Simulation summary

Compound & Case & Theory & Remark & Result \\
\hline
gaseous IrOCl2 & name: dichlorooxoiridium & binary-encounter-Bethe (BEB) theory on G0W0 levels//ωB97X-D3(BJ) & not checked against measurements & total cross section for ionization by electron impact at 10 eV 0.00830 Å²; total cross section for ionization by electron impact at 12 eV 0.430 Å²; total cross section for ionization by electron impact at 15 eV 1.86 Å²; total cross section for ionization by electron impact at 20 eV 5.02 Å²; total cross section for ionization by electron impact at 30 eV 9.29 Å²; total cross section for ionization by electron impact at 50 eV 12.8 Å² \\
gaseous SiMe(NH2)3 & name: triamino(methyl)silane & binary-encounter-Bethe (BEB) theory on G0W0 levels//ωB97X-D3(BJ) & not checked against measurements & total cross section for ionization by electron impact at 10 eV 0.125 Å²; total cross section for ionization by electron impact at 12 eV 0.810 Å²; total cross section for ionization by electron impact at 15 eV 2.35 Å²; total cross section for ionization by electron impact at 20 eV 5.61 Å²; total cross section for ionization by electron impact at 30 eV 10.3 Å²; total cross section for ionization by electron impact at 50 eV 14.2 Å² \\
gaseous hmds & name: bis(trimethylsilyl)aminyl radical & binary-encounter-Bethe (BEB) theory on G0W0 levels//ωB97X-D3(BJ) & not checked against measurements & total cross section for ionization by electron impact at 10 eV 0.0999 Å²; total cross section for ionization by electron impact at 12 eV 0.860 Å²; total cross section for ionization by electron impact at 15 eV 3.65 Å²; total cross section for ionization by electron impact at 20 eV 10.5 Å²; total cross section for ionization by electron impact at 30 eV 20.0 Å²; total cross section for ionization by electron impact at 50 eV 27.1 Å² \\
gaseous GeHEt3 & name: triethylgermane & binary-encounter-Bethe (BEB) theory on G0W0 levels//ωB97X-D3(BJ) & not checked against measurements & total cross section for ionization by electron impact at 10 eV 0.0203 Å²; total cross section for ionization by electron impact at 12 eV 0.760 Å²; total cross section for ionization by electron impact at 15 eV 3.13 Å²; total cross section for ionization by electron impact at 20 eV 8.51 Å²; total cross section for ionization by electron impact at 30 eV 16.1 Å²; total cross section for ionization by electron impact at 50 eV 21.8 Å² \\
gaseous PtO & name: platinum monoxide & binary-encounter-Bethe (BEB) theory on Hartree-Fock orbitals with an ωB97M-V threshold & not checked against measurements & total cross section for ionization by electron impact at 10 eV 0.0275 Å²; total cross section for ionization by electron impact at 12 eV 0.297 Å²; total cross section for ionization by electron impact at 15 eV 1.22 Å² \\
gaseous BCl3(PMe3) & name: trichloro(trimethylphosphine)boron & binary-encounter-Bethe (BEB) theory on G0W0 levels//ωB97X-D3(BJ) & not checked against measurements & total cross section for ionization by electron impact at 10 eV 0.00402 Å²; total cross section for ionization by electron impact at 12 eV 1.01 Å²; total cross section for ionization by electron impact at 15 eV 3.89 Å²; total cross section for ionization by electron impact at 20 eV 9.91 Å²; total cross section for ionization by electron impact at 30 eV 18.3 Å²; total cross section for ionization by electron impact at 50 eV 24.7 Å² \\
gaseous TiH(vinyl)3 & name: hydridotrivinyltitanium & binary-encounter-Bethe (BEB) theory on G0W0 levels//ωB97X-D3(BJ) & not checked against measurements & total cross section for ionization by electron impact at 10 eV 0.306 Å²; total cross section for ionization by electron impact at 12 eV 1.92 Å²; total cross section for ionization by electron impact at 15 eV 4.60 Å²; total cross section for ionization by electron impact at 20 eV 9.22 Å²; total cross section for ionization by electron impact at 30 eV 15.6 Å²; total cross section for ionization by electron impact at 50 eV 20.4 Å² \\
gaseous SiCl(NH2) & name: amidochlorosilicon & binary-encounter-Bethe (BEB) theory on G0W0 levels//ωB97X-D3(BJ) & not checked against measurements & total cross section for ionization by electron impact at 10 eV 0.0744 Å²; total cross section for ionization by electron impact at 12 eV 0.573 Å²; total cross section for ionization by electron impact at 15 eV 2.01 Å²; total cross section for ionization by electron impact at 20 eV 4.30 Å²; total cross section for ionization by electron impact at 30 eV 7.30 Å²; total cross section for ionization by electron impact at 50 eV 9.47 Å² \\
gaseous Ta(SH)5 & name: pentakis(sulfanyl)tantalum & binary-encounter-Bethe (BEB) theory on G0W0 levels//ωB97X-D3(BJ) & not checked against measurements & total cross section for ionization by electron impact at 10 eV 0.118 Å²; total cross section for ionization by electron impact at 12 eV 2.03 Å²; total cross section for ionization by electron impact at 15 eV 6.30 Å²; total cross section for ionization by electron impact at 20 eV 13.0 Å²; total cross section for ionization by electron impact at 30 eV 21.2 Å²; total cross section for ionization by electron impact at 50 eV 26.2 Å² \\
gaseous TaI5 & name: tantalum pentaiodide & binary-encounter-Bethe (BEB) theory on G0W0 levels//ωB97X-D3(BJ) & not checked against measurements & total cross section for ionization by electron impact at 10 eV 1.04 Å²; total cross section for ionization by electron impact at 12 eV 4.52 Å²; total cross section for ionization by electron impact at 15 eV 11.5 Å²; total cross section for ionization by electron impact at 20 eV 20.0 Å²; total cross section for ionization by electron impact at 30 eV 29.2 Å²; total cross section for ionization by electron impact at 50 eV 33.5 Å² \\
gaseous TiCp(OMe)3 & name: (cyclopentadienyl)trimethoxotitanium & binary-encounter-Bethe (BEB) theory on G0W0 levels//ωB97X-D3(BJ) & not checked against measurements & total cross section for ionization by electron impact at 10 eV 0.336 Å²; total cross section for ionization by electron impact at 12 eV 1.75 Å²; total cross section for ionization by electron impact at 15 eV 4.49 Å²; total cross section for ionization by electron impact at 20 eV 10.9 Å²; total cross section for ionization by electron impact at 30 eV 20.4 Å²; total cross section for ionization by electron impact at 50 eV 28.5 Å² \\
gaseous CI2 & name: diiodomethylene & binary-encounter-Bethe (BEB) theory on G0W0 levels//ωB97X-D3(BJ) & not checked against measurements & total cross section for ionization by electron impact at 10 eV 0.279 Å²; total cross section for ionization by electron impact at 12 eV 1.50 Å²; total cross section for ionization by electron impact at 15 eV 3.98 Å²; total cross section for ionization by electron impact at 20 eV 7.23 Å²; total cross section for ionization by electron impact at 30 eV 11.0 Å²; total cross section for ionization by electron impact at 50 eV 13.0 Å² \\
gaseous SeCl(OtBu) & name: (tert-butoxo)chloroselenium & binary-encounter-Bethe (BEB) theory on G0W0 levels//ωB97X-D3(BJ) & not checked against measurements & total cross section for ionization by electron impact at 10 eV 0.260 Å²; total cross section for ionization by electron impact at 12 eV 0.837 Å²; total cross section for ionization by electron impact at 15 eV 2.96 Å²; total cross section for ionization by electron impact at 20 eV 7.66 Å²; total cross section for ionization by electron impact at 30 eV 14.3 Å²; total cross section for ionization by electron impact at 50 eV 19.7 Å² \\
gaseous MnMe(CO)3 & name: tricarbonyl(methyl)manganese & binary-encounter-Bethe (BEB) theory on Hartree-Fock orbitals with an ωB97M-V threshold & not checked against measurements; a ground state's spin is unsure & total cross section for ionization by electron impact at 10 eV 0.181 Å² \\
gaseous FeF(CO) & name: carbonylfluoroiron & binary-encounter-Bethe (BEB) theory on G0W0 levels//ωB97X-D3(BJ) & not checked against measurements & total cross section for ionization by electron impact at 10 eV 0.0969 Å²; total cross section for ionization by electron impact at 12 eV 0.320 Å²; total cross section for ionization by electron impact at 15 eV 0.941 Å²; total cross section for ionization by electron impact at 20 eV 2.33 Å²; total cross section for ionization by electron impact at 30 eV 4.66 Å²; total cross section for ionization by electron impact at 50 eV 6.98 Å² \\
gaseous La(OH)(OiPr)2 & name: hydroxodiisopropoxolanthanum & binary-encounter-Bethe (BEB) theory on G0W0 levels//ωB97X-D3(BJ) & not checked against measurements & total cross section for ionization by electron impact at 10 eV 0.272 Å²; total cross section for ionization by electron impact at 12 eV 1.43 Å²; total cross section for ionization by electron impact at 15 eV 4.60 Å²; total cross section for ionization by electron impact at 20 eV 11.1 Å²; total cross section for ionization by electron impact at 30 eV 20.3 Å²; total cross section for ionization by electron impact at 50 eV 28.2 Å² \\
gaseous Sb(SiMe3)Cl2 & name: dichloro(trimethylsilyl)antimony & binary-encounter-Bethe (BEB) theory on G0W0 levels//ωB97X-D3(BJ) & not checked against measurements & total cross section for ionization by electron impact at 10 eV 0.320 Å²; total cross section for ionization by electron impact at 12 eV 1.22 Å²; total cross section for ionization by electron impact at 15 eV 4.43 Å²; total cross section for ionization by electron impact at 20 eV 10.7 Å²; total cross section for ionization by electron impact at 30 eV 18.7 Å²; total cross section for ionization by electron impact at 50 eV 24.4 Å² \\
gaseous TeH(iPr) & name: hydrido(isopropyl)tellurium & binary-encounter-Bethe (BEB) theory on G0W0 levels//ωB97X-D3(BJ) & not checked against measurements & total cross section for ionization by electron impact at 10 eV 0.734 Å²; total cross section for ionization by electron impact at 12 eV 1.69 Å²; total cross section for ionization by electron impact at 15 eV 3.64 Å²; total cross section for ionization by electron impact at 20 eV 7.12 Å²; total cross section for ionization by electron impact at 30 eV 11.7 Å²; total cross section for ionization by electron impact at 50 eV 14.8 Å² \\
gaseous MgH(OiPr) & name: hydrido(isopropoxo)magnesium & binary-encounter-Bethe (BEB) theory on Hartree-Fock orbitals with an ωB97M-V threshold & not checked against measurements & total cross section for ionization by electron impact at 10 eV 0.0806 Å²; total cross section for ionization by electron impact at 12 eV 0.612 Å²; total cross section for ionization by electron impact at 15 eV 1.98 Å² \\
gaseous YCp2Br & name: bromobis(cyclopentadienyl)yttrium & binary-encounter-Bethe (BEB) theory on Hartree-Fock orbitals with an ωB97M-V threshold & not checked against measurements & total cross section for ionization by electron impact at 10 eV 0.605 Å²; total cross section for ionization by electron impact at 12 eV 2.76 Å²; total cross section for ionization by electron impact at 15 eV 6.08 Å²; total cross section for ionization by electron impact at 20 eV 12.3 Å²; total cross section for ionization by electron impact at 30 eV 20.9 Å²; total cross section for ionization by electron impact at 50 eV 27.9 Å² \\
gaseous AsOI & name: iodooxoarsenic & binary-encounter-Bethe (BEB) theory on Hartree-Fock orbitals with an ωB97M-V threshold & not checked against measurements & total cross section for ionization by electron impact at 10 eV 0.0110 Å² \\
gaseous Pd(NH2)(hfac) & name: amido(hexafluoroacetylacetonato)palladium & binary-encounter-Bethe (BEB) theory on G0W0 levels//ωB97X-D3(BJ) & not checked against measurements & total cross section for ionization by electron impact at 10 eV 0.0704 Å²; total cross section for ionization by electron impact at 12 eV 0.790 Å²; total cross section for ionization by electron impact at 15 eV 2.41 Å²; total cross section for ionization by electron impact at 20 eV 6.57 Å²; total cross section for ionization by electron impact at 30 eV 14.5 Å²; total cross section for ionization by electron impact at 50 eV 22.7 Å² \\
gaseous Mo(NtBu)2Cl2 & name: bis(tert-butylimido)dichloromolybdenum & binary-encounter-Bethe (BEB) theory on G0W0 levels//ωB97X-D3(BJ) & not checked against measurements & total cross section for ionization by electron impact at 10 eV 0.132 Å²; total cross section for ionization by electron impact at 12 eV 1.17 Å²; total cross section for ionization by electron impact at 15 eV 5.33 Å²; total cross section for ionization by electron impact at 20 eV 14.3 Å²; total cross section for ionization by electron impact at 30 eV 27.0 Å²; total cross section for ionization by electron impact at 50 eV 37.0 Å² \\
gaseous Pt(OH)2 & name: dihydroxoplatinum & binary-encounter-Bethe (BEB) theory on G0W0 levels//ωB97X-D3(BJ) & not checked against measurements; a ground state's spin is unsure & total cross section for ionization by electron impact at 10 eV 0.0111 Å²; total cross section for ionization by electron impact at 12 eV 0.512 Å²; total cross section for ionization by electron impact at 15 eV 1.86 Å²; total cross section for ionization by electron impact at 20 eV 4.16 Å²; total cross section for ionization by electron impact at 30 eV 7.30 Å²; total cross section for ionization by electron impact at 50 eV 10.0 Å² \\
gaseous CoCl2(C2H4) & name: dichloro(ethylene)cobalt & binary-encounter-Bethe (BEB) theory on Hartree-Fock orbitals with an ωB97M-V threshold & not checked against measurements & total cross section for ionization by electron impact at 10 eV 0.00331 Å²; total cross section for ionization by electron impact at 12 eV 0.180 Å² \\
gaseous MoO2 & name: molybdenum dioxide & binary-encounter-Bethe (BEB) theory on G0W0 levels//ωB97X-D3(BJ) & not checked against measurements & total cross section for ionization by electron impact at 10 eV 0.172 Å²; total cross section for ionization by electron impact at 12 eV 0.518 Å²; total cross section for ionization by electron impact at 15 eV 1.58 Å²; total cross section for ionization by electron impact at 20 eV 3.45 Å²; total cross section for ionization by electron impact at 30 eV 5.82 Å²; total cross section for ionization by electron impact at 50 eV 7.85 Å² \\
gaseous YOBr & name: bromooxoyttrium & binary-encounter-Bethe (BEB) theory on G0W0 levels//ωB97X-D3(BJ) & not checked against measurements & total cross section for ionization by electron impact at 10 eV 0.0996 Å²; total cross section for ionization by electron impact at 12 eV 1.42 Å²; total cross section for ionization by electron impact at 15 eV 3.53 Å²; total cross section for ionization by electron impact at 20 eV 6.14 Å²; total cross section for ionization by electron impact at 30 eV 9.13 Å²; total cross section for ionization by electron impact at 50 eV 11.4 Å² \\
gaseous TeMeBr & name: bromo(methyl)tellurium & binary-encounter-Bethe (BEB) theory on G0W0 levels//ωB97X-D3(BJ) & not checked against measurements & total cross section for ionization by electron impact at 10 eV 0.627 Å²; total cross section for ionization by electron impact at 12 eV 1.65 Å²; total cross section for ionization by electron impact at 15 eV 3.83 Å²; total cross section for ionization by electron impact at 20 eV 7.08 Å²; total cross section for ionization by electron impact at 30 eV 11.0 Å²; total cross section for ionization by electron impact at 50 eV 13.3 Å² \\
gaseous Hdmae & name: 2-dimethylaminoethanol & binary-encounter-Bethe (BEB) theory on G0W0 levels//ωB97X-D3(BJ) & not checked against measurements & total cross section for ionization by electron impact at 10 eV 0.122 Å²; total cross section for ionization by electron impact at 12 eV 0.519 Å²; total cross section for ionization by electron impact at 15 eV 1.71 Å²; total cross section for ionization by electron impact at 20 eV 4.97 Å²; total cross section for ionization by electron impact at 30 eV 10.1 Å²; total cross section for ionization by electron impact at 50 eV 14.7 Å² \\
gaseous As(SMe)3 & name: tris(methanethiolato)arsine & binary-encounter-Bethe (BEB) theory on G0W0 levels//ωB97X-D3(BJ) & not checked against measurements & total cross section for ionization by electron impact at 10 eV 0.809 Å²; total cross section for ionization by electron impact at 12 eV 2.72 Å²; total cross section for ionization by electron impact at 15 eV 6.24 Å²; total cross section for ionization by electron impact at 20 eV 12.5 Å²; total cross section for ionization by electron impact at 30 eV 20.6 Å²; total cross section for ionization by electron impact at 50 eV 26.0 Å² \\
gaseous SiHF & name: fluorosilylene & binary-encounter-Bethe (BEB) theory on G0W0 levels//ωB97X-D3(BJ) & not checked against measurements & total cross section for ionization by electron impact at 10 eV 0.0431 Å²; total cross section for ionization by electron impact at 12 eV 0.413 Å²; total cross section for ionization by electron impact at 15 eV 0.921 Å²; total cross section for ionization by electron impact at 20 eV 1.93 Å²; total cross section for ionization by electron impact at 30 eV 3.41 Å²; total cross section for ionization by electron impact at 50 eV 4.54 Å² \\
gaseous WClBr4 & name: tetrabromochlorotungsten & binary-encounter-Bethe (BEB) theory on G0W0 levels//ωB97X-D3(BJ) & not checked against measurements & total cross section for ionization by electron impact at 10 eV 0.144 Å²; total cross section for ionization by electron impact at 12 eV 1.63 Å²; total cross section for ionization by electron impact at 15 eV 5.73 Å²; total cross section for ionization by electron impact at 20 eV 12.4 Å²; total cross section for ionization by electron impact at 30 eV 20.3 Å²; total cross section for ionization by electron impact at 50 eV 25.4 Å² \\